We ran GGA-PBEsol on Zr4CoNi3Ge4 (I-42m) and found that its density is 8.018 g/cm³, its mean distance to the nearest neighbour is 2.530 Å, its lattice constant a is 5.363 Å, its lattice constant c is 12.82 Å, its mean distance from Co to its 12 nearest neighbours is 2.641 Å and its mean distance from Ni to its 12 nearest neighbours is 2.644 Å.

When rhombohedral intermetallic ScRu2RhGa4 (No. 166) is calculated with HSE12s, the density of states within about 0.4 eV of the Fermi level is 0.234 states/eV per atom.

When a (110) slab of tetragonal intermetallic Ti4MoNi (No. 123) (8.7 Å thick film) is calculated with mBEEF (remark: doubtful: it includes the strain energy of another functional's geometry), the surface energy is 1.86 J/m2.

When a (001) film of intermetallic PtPd8Sn2 (≈12-Å-thick layer with the outermost Pd substituted by Ni, indices in the ordered crystal's lattice basis) is calculated with r²SCAN, the density of states within about 0.2 eV of the Fermi level is 0.622 states/eV per atom, the spin polarisation near the Fermi level is -17.63 % and the largest spin moment on one atom is 1.242 μB.

When trigonal ZrV3Mo2N6 (zirconium vanadium molybdenum nitride) (No. 156) is calculated with mBEEF, the density of states within about 0.4 eV of the Fermi level is 0.517 states/eV per atom.

When cubic Ca6Si2NF (No. 225) is calculated with HSE, the volume is 21.8 Å³/atom.

When Zn substituting for Al (next to 8 Al and 4 Rh) in Rh2Al5 (P63/mmc) (1 in 20) is calculated with HSE, the density of states within about 0.4 eV of the Fermi level is 0.188 states/eV per atom.

When a (010) slab of monoclinic HfNbCoSi2 (hafnium niobium cobalt silicide) (No. 12) (5.7 Å thick film) is calculated with r2SCAN+rVV10, the density of states within about 0.2 eV of the Fermi level is 0.778 states/eV per atom.

When silicon at the aluminum position in orthorhombic CaAl2Te4 (calcium aluminum telluride) (No. 66) (1 out of 12) is calculated with HSE, the substitution energy is 2.27 eV.

We ran r2SCAN+SOC on titanium at the zirconium position in hexagonal HfZrAsP (No. 186) (1 out of 8) (remark: doubtful: it includes the strain energy of another functional's geometry) and found that its substitution energy is 0.72 eV.

We ran rVV10 on a neutral missing sulfur atom in monoclinic AsS (No. 12) (36-atom host supercell) and found that its density of states within about 0.4 eV of the Fermi level is 0.175 states/eV per atom.

When tetragonal Co9Se8 (cobalt selenide) (No. 139) is calculated with rev-vdW-DF2, the density of states within about 0.4 eV of the Fermi level is 0.538 states/eV per atom.

When monoclinic CsSiTe3 (No. 9) is calculated with DD-r2SCANH, the calculated widest gap near the Fermi level is 2.532 eV and the calculated gap between filled and empty levels is 2.532 eV.

When orthorhombic ZrMoO4 (zirconium molybdenum oxide) (No. 65) is calculated with GGA-PBEsol, the volume is 12.0 Å³/atom.

We ran HSE on a (110) film of intermetallic Ir4Zn5 (approximately 11 Å thick, {100} in cubic notation, with lithium replacing the outermost zinc) and found that its work function is 4.51 eV.

We ran EV93 on trigonal intermetallic Sc2Ir3Zn (No. 164) and found that its density of states within about 0.2 eV of the Fermi level is 0.319 states/eV per atom.